Compound & Space group & System & Method & Separation of the molybdenum–sulfur neighbours most extended by the load when sheared to 0% strain [Å] & Separation of the molybdenum–sulfur neighbours most extended by the load when sheared to 1.4% strain [Å] & Separation of the molybdenum–sulfur neighbours most extended by the load when sheared to 2.4% strain [Å] & Separation of the molybdenum–sulfur neighbours most extended by the load when sheared to 3% strain [Å] & Separation of the molybdenum–sulfur neighbours most extended by the load when sheared to 3.5% strain [Å] & Separation of the molybdenum–sulfur neighbours most extended by the load when sheared to 4.4% strain [Å] \\
\hline
MoS2 & P63/mmc & 2H polytype, in shear on (0001) along [1-100], other stresses relaxed & r2SCAN+rVV10 & 2.404 & 2.404 & 2.405 & 2.405 & 2.405 & 2.405 \\